SevenNet-l3i5+D3(BJ) (machine-learned potential) run on S7 Se1 Sn4 [Cm, No. 8] finished: formation energy = -0.52 eV/atom
DFT-r2SCAN run on anti-rutile dititanium nitride finished: density of states within about 0.2 eV of the Fermi level = 0.449 states/eV per atom